PbIn2F4 (I4/mmm) by r2SCAN+rVV10 => exfoliation energy 28.5 meV/Å², exfoliation energy 67 meV/atom, layer ionisation energy 5.52 eV
Na2ReBr6 (R-3) by r2SCAN+rVV10 => exfoliation energy 11.7 meV/Å², exfoliation energy 56 meV/atom, layer ionisation energy 6.85 eV
Ga2HfBr6 (P-31m) by r2SCAN+rVV10 => exfoliation energy 9.6 meV/Å², exfoliation energy 50 meV/atom, exfoliation energy from a better stacking 10.8 meV/Å²
Sr4Te3 (R-3m) by r2SCAN+rVV10 => exfoliation energy 67.4 meV/Å², exfoliation energy 180 meV/atom, layer states at Fermi level 0.55 per eV per atom, layer work function 3.50 eV, layer thickness between outermost nuclei 11.87 Å
BiAlS (C2/m) by r2SCAN+rVV10 => exfoliation energy 17.0 meV/Å², exfoliation energy 81 meV/atom, exfoliation energy from a better stacking 17.5 meV/Å², layer states at Fermi level 0.07 per eV per atom, layer work function 4.64 eV
MnTeSe4 (C2/m) by r2SCAN+rVV10 => exfoliation energy 20.5 meV/Å², exfoliation energy 84 meV/atom, exfoliation energy from a better stacking 20.8 meV/Å², layer work function 5.28 eV, layer net moment 3 μB per formula unit
Ni2MnTe6 (C2/m) by r2SCAN+rVV10 => exfoliation energy 27.0 meV/Å², exfoliation energy 113 meV/atom, exfoliation energy from a better stacking 28.4 meV/Å², layer states at Fermi level 0.51 per eV per atom, layer work function 4.76 eV
K2CeI6 (R-3) by r2SCAN+rVV10 => exfoliation energy 10.7 meV/Å², exfoliation energy 71 meV/atom, layer ionisation energy 6.83 eV
AuSbTe (P21/c) by r2SCAN+rVV10 => exfoliation energy 23.8 meV/Å², exfoliation energy 163 meV/atom, exfoliation energy without relaxing the layer 28.7 meV/Å²
CaC12 (P6/mmm) by r2SCAN+rVV10 => exfoliation energy 29.2 meV/Å², exfoliation energy 36 meV/atom, layer states at Fermi level 0.18 per eV per atom, layer work function 3.54 eV, layer thickness between outermost nuclei 4.54 Å
Au2O(TeO3)2 (Pba2) by r2SCAN+rVV10 => exfoliation energy 41.2 meV/Å², exfoliation energy 153 meV/atom, layer step in vacuum level 2.47 eV, layer thickness between outermost nuclei 2.71 Å
Tl2MnI2Br2 (C2/m) by r2SCAN+U+rVV10 => exfoliation energy 19.6 meV/Å², exfoliation energy 96 meV/atom, layer ionisation energy 5.69 eV
CrNbSe5 (P21/m) by r2SCAN+rVV10 => exfoliation energy 27.4 meV/Å², exfoliation energy 72 meV/atom, layer states at Fermi level 0.23 per eV per atom, layer band overlap 0.37 eV, layer work function 4.92 eV
C14H16MnN2O6 (P21/c) by r2SCAN+rVV10 => exfoliation energy 17.6 meV/Å², exfoliation energy 16 meV/atom, layer ionisation energy 3.47 eV, layer electron affinity 1.82 eV, layer net moment 5 μB per formula unit
PtOF2 (Pca21) by r2SCAN+rVV10 => exfoliation energy 20.6 meV/Å², exfoliation energy 31 meV/atom, exfoliation energy from a better stacking 21.0 meV/Å², layer ionisation energy 9.30 eV
Ba2Ni2Cu (R-3m) by r2SCAN+rVV10 => exfoliation energy 38.7 meV/Å², exfoliation energy 118 meV/atom, exfoliation energy from a better stacking 40.6 meV/Å², layer states at Fermi level 0.63 per eV per atom, layer work function 2.77 eV
C18H18Cu3N18Na2O6 (P-1) by r2SCAN+rVV10 => exfoliation energy 14.1 meV/Å², exfoliation energy 16 meV/atom, layer ionisation energy 5.34 eV, layer electron affinity 4.31 eV
GeNbTe (P4/nmm) by r2SCAN+rVV10 => exfoliation energy 26.3 meV/Å², exfoliation energy 57 meV/atom, layer states at Fermi level 0.46 per eV per atom, layer work function 4.48 eV, layer thickness between outermost nuclei 6.78 Å
MnTiSe4 (C2/m) by r2SCAN+rVV10 => exfoliation energy 20.9 meV/Å², exfoliation energy 75 meV/atom, layer states at Fermi level 0.27 per eV per atom, layer band overlap 0.44 eV, layer work function 5.47 eV
PdAu2Te6 (P-31m) by r2SCAN+rVV10 => exfoliation energy 53.1 meV/Å², exfoliation energy 262 meV/atom, layer states at Fermi level 0.58 per eV per atom, layer work function 4.76 eV, layer thickness between outermost nuclei 3.04 Å
TiTe5 (Cmcm) by r2SCAN+rVV10 => exfoliation energy 17.5 meV/Å², exfoliation energy 77 meV/atom, layer states at Fermi level 0.07 per eV per atom, layer band overlap 0.10 eV, layer work function 4.43 eV
MgGeBr4 (C2/m) by r2SCAN+rVV10 => exfoliation energy 11.9 meV/Å², exfoliation energy 53 meV/atom, layer ionisation energy 6.52 eV, layer electron affinity 3.45 eV
Bi2IrS4Br (C2/m) by r2SCAN+rVV10 => exfoliation energy 42.4 meV/Å², exfoliation energy 227 meV/atom, layer ionisation energy 5.16 eV
Au3F8 (P21/c) by r2SCAN+rVV10 => exfoliation energy 26.1 meV/Å², exfoliation energy 97 meV/atom, layer ionisation energy 8.14 eV